First-principles data

With r²SCAN, we obtain for NaCl-type thorium mononitride (wavelength: 633, thickness: 10) a red–green coordinate a* of -7, a colour coordinate b* of 49, a CIE 1976 a,b chroma of 49, a solar absorptance of a flat surface of 35 %, a visible light transmittance of a film 10 nm thick of 68 % and a bandwidth of hyperbolic dispersion of 0.00 eV.
Calculations on Pr2SbO2 (I4/mmm) (wavelength: 555, thickness: 200) with PBEsol yield a red–green coordinate a* of 0.00, a colour coordinate b* of -18, a CIE 1976 a,b chroma of 18, a solar absorptance of a flat surface of 54 %, a visible light transmittance of a film 200 nm thick of 47 % and a bandwidth of hyperbolic dispersion of 1.55 eV.
Calculations on Sc₃Ti₂N₄ (P3̄m1) (wavelength: 500, thickness: 10) with r²SCAN yield a red–green coordinate a* of 3, a colour coordinate b* of 22, a CIE 1976 a,b chroma of 22, a solar absorptance of a flat surface of 46 %, a visible light transmittance of a film 10 nm thick of 46 % and a bandwidth of hyperbolic dispersion of 0.00 eV.
With PBEsol, we obtain for Ca₄InO₅ (I4/m) (wavelength: 633, thickness: 10) a red–green coordinate a* of -1, a colour coordinate b* of -7, a CIE 1976 a,b chroma of 7, a solar absorptance of a flat surface of 75 %, a visible light transmittance of a film 10 nm thick of 94 % and a bandwidth of hyperbolic dispersion of 1.32 eV.
With r²SCAN, we obtain for TiOF (titanium(III) oxyfluoride) (P4/mmm) (wavelength: 633, thickness: 10) a red–green coordinate a* of 3, a colour coordinate b* of 28, a CIE 1976 a,b chroma of 28, a solar absorptance of a flat surface of 28 %, a visible light transmittance of a film 10 nm thick of 90 % and a bandwidth of hyperbolic dispersion of 0.71 eV.